First-principles data

t-phase Hf$_{0.5}$Zr$_{0.5}$O$_{2}$ (space group P42/nmc) with 12.5 cation% Sc and 12.5 cation% Ta (stress-free, Hf$_{12}$Zr$_{12}$Sc$_{4}$Ta$_{4}$O$_{64}$ SQS supercell, one configuration) was studied in HSE06 on r²SCAN+rVV10 geometries (remark: not checked against measurements), where its energy of the highest filled state with respect to the polar Pca2_1 phase's, with the anions as the alignment reference equals -0.17 eV and its conduction band minimum relative to that of the polar Pca21 phase (aligned at the anions) equals 0.17 eV.

Within transition-state theory on r²SCAN+rVV10, the reaction O-[C3H7Cl2Si]* + HfCp(NMe2)3 → O-Hf(C5H5)(NMe2)2* + [C3H7Cl2Si]NMe2 (HfCp(NMe2)3 = (cyclopentadienyl)tris(dimethylamido)hafnium) at a full inhibitor layer of trichloro(propyl)silane (bound by Si(nPr)Cl3 + H* → SiC3H7Cl2* + HCl; 2.5 per nm²) on a-HfO$_{2}$ with a surface OH coverage of 6.7 per nm² (cell footprint 1.19 nm², gas pressure set to 10 Pa) (remark: not checked against measurements; from a constrained structure, not a true saddle; one patch of a glass that a learned potential made; with estimated vibrations) is found to have a log10 of the pre-exponential factor for the reaction from the adsorbed state in s⁻¹ at 250 °C of 8.1 and a decadic logarithm of the rate coefficient in s⁻¹ for reaction out of the adsorbed state at 250 °C of -26.8.

Within r²SCAN, Si in place of Ni at the Σ = 7 (321) symmetric tilt grain boundary (tilt axis [$\bar{1}$11]) in CsCl-type NiAl (area per solute atom of 0.92 nm²) (remark: not checked against measurements) is found to have an impurity segregation energy at the most favourable site with respect to a substitutional lattice site in bulk NiAl (negative = exothermic) of -1.33 eV.

gaseous BCl2(OSiMe3)⁻ (doublet, anion of: dichloro(trimethylsiloxy)borane) was studied in ωB97X-D3(BJ) (remark: the ion is at best metastable), where its Hirshfeld spin population on the trimethylsiloxo ligand equals 0.10.